Simulation summary

Within PBEsol ΔSCF on r2SCAN+rVV10 geometries, a C atom (bonded to 2 O and C, and to O of the surface) of intact adsorbed EtCOOH on bare (-111) surface of monoclinic HfO2 (coverage 0.76 per nm²) (remark: its lab check passed, but had no case like this; at best metastable, as a reacted form is lower; a bond of the surface opens) is found to have a C 1s BE (vs. E_vac of the adsorbate-free surface, one-point calibration to experiment) of 294.21 eV. Within r2SCAN ΔSCF on r2SCAN+rVV10 geometries, a C atom (bonded to 3 H and N; one of 6 alike) of intact adsorbed Al(NMe2)3 on hydroxylated α-Al2O3 (0001) facet with bridge-bonded OH at a surface concentration of 15.3/nm² (coverage 0.73 per nm²) (remark: its lab check passed, but had no case like this) is found to have a C 1s BE (vs. E_vac of the adsorbate-free surface, one-point calibration to experiment) of 289.24 eV. Within r2SCAN ΔSCF on r2SCAN+rVV10 geometries, a C atom (in a molecule with no bond to the surface; bonded to N and 3 C; one of 2 alike) of intact adsorbed Mo(NtBu)2(NMe2)2 on (101) surface of α-cristobalite SiO2 with a single-silanol density of 4.9 nm⁻² (coverage 0.61 per nm²) (remark: its lab check passed, but had no case like this) is found to have a C 1s BE (vs. E_vac of the adsorbate-free surface, one-point calibration to experiment) of 291.53 eV.